TiNb₂Si₂ in P4/mbm, No. 127, (101) surface, 9.2 Å thick / vdW-DF2 (remark: doubtful: it includes the strain energy of another functional's geometry) / surface energy σ 2.09 J/m^2
Ba4Bi2S in C2/m, (001) surface, 8.4 Å film / PET-OMat-S+D3(BJ) (machine-learned potential) / surface energy σ 0.47 J/m^2
Ba₂SiSe₄ in P2₁/m, No. 11, Ge atom occupying a Si lattice site (GeSi), on 1 of 4 sublattice sites / HSE06 hybrid DFT / lattice parameter a 7.033 angstrom / lattice parameter b 7.090 angstrom / cell length c 9.216 angstrom / mean dopant–neighbour distance over the 4 closest atoms 2.346 angstrom / volumetric strain based on volume per atom 0.617 %
orthorhombic copper germanium selenide, S atom occupying a Se lattice site (SSe) (next to 3 Cu and 1 Ge), on 1 of 15 sublattice sites / r2SCAN meta-GGA / N(E) within ~0.4 eV of EF 0.161 states/eV per atom
MnFeB₂ in Amm2, No. 38, (010) surface, 4.3 Å thick / HISS / calculated band gap Eg 0.00 eV
TlCdCrCl₆ in P312, No. 149 / DFT (PBEsol) / K0 22 GPa
Ti₄MoIr₃ in I4/mmm, No. 139, (100) surface, 8.8 Å thick / HSE06 hybrid DFT / work function Φ 4.66 eV
TaNbW₄Mo₂ in P-4m2, No. 115, Zr atom occupying a W lattice site (ZrW) (site 1 of 3), Zr doping level: 25% / HISS / N(E) within ~0.4 eV of EF 0.643 states/eV per atom
Li4SrBi2 in R-3m, neutral Sr vacancy, 49-atom cell / DFT (PBEsol) / calculated largest spacing between adjacent energy levels near the Fermi level 0.530 eV / calculated highest occupied to lowest unoccupied eigenvalue gap 0.000 eV
Mn₂CoO₆ in P-31m, No. 162, nanosheet, 1 monolayer / rVV10 / net magnetization 0.76 Bohr magnetons per atom
WMo₂CrN₄ in P-6m2, No. 187, O atom occupying a N lattice site (ON) (next to 3 Mo and 3 W), on 1 of 16 sublattice sites / r2SCAN+rVV10 / substitution energy E_sub -0.39 eV
Ba₂AgSbO₆ in I4/m, No. 87, (100) surface, 8.4 Å thick / r2SCAN+D4 / calculated band gap Eg 0.34 eV
PdTe5 in P2/m, (100) surface, 10.2 Å film / DFT (PBEsol) / surface energy σ 0.34 J/m^2
orthorhombic bismuth metasilicate in Cmc2₁, No. 36 / HSE06 hybrid DFT / strong-absorption onset (α = 10 μm⁻¹) 5.494 eV / spectral reflectance at 589 nm 13.03 % / real part of the complex refractive index at 589 nm 2.130 / k at 589 nm 0.000 / real part of the complex refractive index at 193 nm 2.593 / k at 193 nm 1.271
WTiSi₃C₅ in P3m1, No. 156, neutral C vacancy (VC) (next to 3 Si and 1 W), calculated in a cell of 40 atoms / HSE06 hybrid DFT / N(E) within ~0.4 eV of EF 0.183 states/eV per atom
ScAgZn₂ in Fm-3m, No. 225, neutral Sc-on-Ag antisite (ScAg), calculated in a cell of 32 atoms / r2SCAN meta-GGA / mean radial displacement of the defect's first coordination shell (positive outward) 0.041 angstrom / largest displacement of a host atom 0.041 angstrom
Ti₅Pt₄NiGe₅ in Cm, No. 8, neutral Ti vacancy (VTi) (site 3 of 5), 45-atom supercell, referenced to the pure elements / r2SCAN meta-GGA / defect formation enthalpy ΔHf 4.46 eV
Sr₂Ni₄SnAs₃ in P-4m2, No. 115, Bi atom occupying a Sn lattice site (BiSn), on 1 of 4 sublattice sites / optB88-vdW / N(E) within ~0.4 eV of EF 0.638 states/eV per atom
Mg₂Ga₂S₂Se₃ in P-3m1, No. 164, nanosheet, 2L / r2SCAN+D3(BJ) / energy of cleavage 0.28 J/m^2
NbWAl₁₀ in P312, No. 149, Hg atom occupying an Al lattice site (HgAl) (site 2 of 5), on 1 of 40 sublattice sites / DFT (PBEsol) / substitution energy E_sub 1.54 eV
MgNi₄As₂ in P4₂/mnm, No. 136 / HSE06 hybrid DFT (remark: doubtful: it includes the strain energy of another functional's geometry) / formation energy -0.35 eV/atom
CaMg₅Cu₂ in Immm, No. 71 / DFT-LDA / cell volume per atom 20.2 Å³/atom
ZrSe2 in P63/mmc, Sb substituting for Se (site 2 of 2), 1 in 24 / r2SCAN+D3(BJ) / lattice parameter a 3.767 angstrom / cell length c 24.88 angstrom / mean dopant–neighbour distance over the 3 closest atoms 2.851 angstrom / volumetric strain based on volume per atom 0.727 %
Mg₃Rh₂PdIn₃ in P-62m, No. 189, neutral Mg-on-In antisite (MgIn), 27-atom supercell, referenced to the pure elements / r2SCAN meta-GGA / defect formation enthalpy ΔHf 0.09 eV